formula & symmetry & case & method & calculated minimum direct band gap [eV] \\
\hline
BiSb$_3$Se$_4$Te$_2$ & Cm, monoclinic & free-standing 2D crystal, 2L & HSE06+D3 & 1.190 \\
Sc$_3$GaAlN$_5$ & Imm2, orthorhombic & - & DFT (r2SCAN) & 1.494 \\
PdSe$_6$I$_2$ & P-1, triclinic & free-standing 2D crystal, 3L & HSE06+D3 & 1.802 \\
MgPb$_2$Sn$_2$Se$_5$ & Imm2, orthorhombic & (100) slab, 8.3-Å-thick slab & hybrid DFT (HSE06) & 1.572 \\
Pb$_3$Zn$_2$S$_5$ & C2/m, monoclinic & (010) slab, 6.1-Å-thick slab & hybrid DFT (HSE06) & 1.466 \\
MgSnSi$_2$O$_6$ & R3, rhombohedral & free-standing 2D crystal, number of layers: 1 & HSEsol & 4.944 \\
SrSn$_2$As$_2$ & R-3m, rhombohedral & (11-20) slab, 4.2-Å-thick slab & hybrid DFT (HSE06) & 0.503 \\
K$_2$HSBr & P2$_1$/m, monoclinic & (010) slab, 7.2-Å-thick slab & HSE12s & 3.937 \\